First-principles data

Q: What does HSE06+BSE give for barium hexafluorogermanate (Fm-3m) (lattice fixed to that of BaSnF6)?
A: The electron–hole binding energy of the lowest direct excitonic state is 3.251 eV, the optical gap (lowest bright exciton) is 5.846 eV and the refractive index at λ = 589 nm from the Bethe–Salpeter equation is 1.391.

Q: What does G0W0+BSE give for Cs2NaTlF6 (Fm-3m)?
A: The electron–hole binding energy of the lowest direct excitonic state is 1.971 eV, the optical gap (lowest bright exciton) is 4.940 eV and the refractive index at λ = 589 nm from the Bethe–Salpeter equation is 1.607.

Q: What does G0W0+BSE give for Li2MgC2O6 (R-3m)?
A: The electron–hole binding energy of the lowest direct excitonic state is 2.261 eV and the refractive index at λ = 589 nm from the Bethe–Salpeter equation is 1.609.

Q: What does HSE06+BSE give for M-type LuTaO4 (C2/c) (remark: doubtful)?
A: The electron–hole binding energy of the lowest direct excitonic state is 0.757 eV, the optical gap (lowest bright exciton) is 5.236 eV and the refractive index at λ = 589 nm from the Bethe–Salpeter equation is 2.198.

Task: estimate the G0W0+BSE result for vanadium pentafluoride (P4/n) (at 6 GPa).
Answer: electron–hole binding energy of the lowest direct excitonic state 3.572 eV, optical gap (lowest bright exciton) 4.113 eV and refractive index at λ = 589 nm from the Bethe–Salpeter equation 1.703

Task: estimate the HSE06+BSE result for yavapaiite-type BaO8P2Zr.
Answer: electron–hole binding energy of the lowest direct excitonic state 1.353 eV, optical gap (lowest bright exciton) 5.047 eV and refractive index at λ = 589 nm from the Bethe–Salpeter equation 1.804

Task: estimate the HSE06+BSE result for lithium hafnium chloride (P-31m).
Answer: electron–hole binding energy of the lowest direct excitonic state 1.992 eV, optical gap (lowest bright exciton) 3.919 eV and refractive index at λ = 589 nm from the Bethe–Salpeter equation 1.906

Task: estimate the HSE06+BSE result for Be2Br6CsK (Cm) (ε_biax = +0.75% in the (100) plane).
Answer: electron–hole binding energy of the lowest direct excitonic state 0.707 eV, optical gap (lowest bright exciton) 5.022 eV and refractive index at λ = 589 nm from the Bethe–Salpeter equation 1.855

Q: What does HSE06+BSE give for silicon dioxide (P2_1/c) (ε_biax = +1.5% in the (100) plane)?
A: The electron–hole binding energy of the lowest direct excitonic state is 1.282 eV and the refractive index at λ = 589 nm from the Bethe–Salpeter equation is 1.532.
As measured, unstrained SiO2 (quartz, P3121) has a refractive index of 1.553 (at 589.3 nm, 293 K). As measured, unstrained SiO2 (α-quartz, P3121) has an exciton binding energy of 0.6 eV (single crystal, approximate, absorption edge minus first exciton peak).

Task: estimate the HSE06+BSE result for CaS2Sr (R-3m) (ε_biax = +1% in the (10-10) plane).
Answer: electron–hole binding energy of the lowest direct excitonic state 0.390 eV, optical gap (lowest bright exciton) 3.682 eV and refractive index at λ = 589 nm from the Bethe–Salpeter equation 2.353

Task: estimate the HSE06+BSE result for Na2SrPbBr6 (R3).
Answer: electron–hole binding energy of the lowest direct excitonic state 0.882 eV, optical gap (lowest bright exciton) 4.011 eV and refractive index at λ = 589 nm from the Bethe–Salpeter equation 2.118

Q: What does HSE06+BSE give for Rb3TeO3F3 (R3) (on the lattice of Cs3TeO3F3)?
A: The electron–hole binding energy of the lowest direct excitonic state is 2.860 eV and the optical gap (lowest bright exciton) is 2.382 eV.

Task: estimate the HSE06+BSE result for BNbO4 (I-4).
Answer: electron–hole binding energy of the lowest direct excitonic state 2.134 eV, optical gap (lowest bright exciton) 4.554 eV and refractive index at λ = 589 nm from the Bethe–Salpeter equation 1.759

Task: estimate the HSE06+BSE result for KO6ScZr2 (Imm2).
Answer: electron–hole binding energy of the lowest direct excitonic state 0.666 eV, optical gap (lowest bright exciton) 4.845 eV and refractive index at λ = 589 nm from the Bethe–Salpeter equation 2.133

Q: What does HSE06+BSE give for SrO2 (C2/c)?
A: The electron–hole binding energy of the lowest direct excitonic state is 2.946 eV and the optical gap (lowest bright exciton) is 4.609 eV.

Q: What does HSE06+BSE give for Mg5O6Zn (P-3m1) (+2.25% equibiaxial strain in (0001), other strain components zero)?
A: The electron–hole binding energy of the lowest direct excitonic state is 0.634 eV and the refractive index at λ = 589 nm from the Bethe–Salpeter equation is 1.918.

Q: What does HSE06+BSE give for F3Li3MoO3 (R3) (at 3 GPa)?
A: The electron–hole binding energy of the lowest direct excitonic state is 2.881 eV, the optical gap (lowest bright exciton) is 4.159 eV and the refractive index at λ = 589 nm from the Bethe–Salpeter equation is 1.816.

Task: estimate the HSE06+BSE result for BaNbO6ScSr (Cm).
Answer: electron–hole binding energy of the lowest direct excitonic state 0.560 eV and refractive index at λ = 589 nm from the Bethe–Salpeter equation 2.306

Task: estimate the HSE06+BSE result for Rb3WO3F3 (R3) (on the lattice of K3WO3F3).
Answer: electron–hole binding energy of the lowest direct excitonic state 3.174 eV, optical gap (lowest bright exciton) 4.614 eV and refractive index at λ = 589 nm from the Bethe–Salpeter equation 1.719

Q: What does HSE06+BSE give for GeMgO8P2 (C2/m)?
A: The electron–hole binding energy of the lowest direct excitonic state is 0.826 eV and the refractive index at λ = 589 nm from the Bethe–Salpeter equation is 1.783.

Q: What does HSE06+BSE give for BaO7Si2Zr (C2) (lattice fixed to that of SrZrSi2O7)?
A: The electron–hole binding energy of the lowest direct excitonic state is 1.400 eV, the optical gap (lowest bright exciton) is 5.307 eV and the refractive index at λ = 589 nm from the Bethe–Salpeter equation is 1.934.

Task: estimate the HSE06+BSE result for Ag2BO4Sc (I-4).
Answer: electron–hole binding energy of the lowest direct excitonic state 0.466 eV and optical gap (lowest bright exciton) 2.396 eV

Q: What does HSE06+BSE give for BKMgO3 (C2/c)?
A: The electron–hole binding energy of the lowest direct excitonic state is 0.961 eV, the optical gap (lowest bright exciton) is 5.205 eV and the refractive index at λ = 589 nm from the Bethe–Salpeter equation is 1.696.

Task: estimate the HSE06+BSE result for HfMg2O4 (C2/m) (ε_biax = -1.5% in the (100) plane).
Answer: electron–hole binding energy of the lowest direct excitonic state 0.587 eV, optical gap (lowest bright exciton) 5.037 eV and refractive index at λ = 589 nm from the Bethe–Salpeter equation 1.894